Simulation summary

| compound | case | theory | remark | core-level N 1s binding-energy shift (relative to N bonded to N and C in gaseous benzotriazole) [eV] | final-state (screening) part of the N 1s shift (relative to N bonded to N and C in gaseous benzotriazole) [eV] |
|---|---|---|---|---|---|
| (0001)-oriented β-Si3N4 with surface concentrations of 6.0 × 10¹⁴ NH2/cm² and 6.0 × 10¹⁴ NH/cm² | N atom (in a molecule with no bond to the surface; bonded to N and C) of intact adsorbed benzotriazole, adsorbate coverage of 0.67 per nm² | r²SCAN ΔSCF on r²SCAN+rVV10 geometries | not checked against measurements; less sure, as electrons probably drifted into a level that the hole pulls down | -1.68 | -0.97 |